Calculations on a C atom (bonded to 3 H and C; 1.4 Å above the adsorbate-free surface's top heavy atom) of intact adsorbed ZnEt2 on fluorinated ($\bar{1}$11) face of monoclinic-phase HfO$_{2}$ carrying 18.3 fluorine atoms per square nanometer (at a coverage of 0.76/nm²) with HSE06 ΔSCF on r2SCAN+rVV10 geometries (remark: its lab check passed, but had no case like this; the surface is metastable, as it has a lower form; a bond of the surface opens) yield a C 1s binding energy (referenced to the vacuum level of the adsorbate-free surface, calibrated to one measured line) of 290.29 eV.